First-principles data

3C-SiC (space group F-43m), Se on C's site, charge +1, 1 unpaired electron, no free-carrier scattering, 1e20 defects/cm³
functional: HSE06 (partly with r²SCAN force constants) + T-matrix and Boltzmann transport
remark: the same calculation in r2SCAN missed its lab check on dopants that give free carriers; the defect's scattering is probably a little low; leaves out scattering by the defect's spin or reorientation; may not be converged in the phonon mesh
κL reduction at 300 K: 59 %
excess thermal resistivity at 300 K: 2.7 m K/kW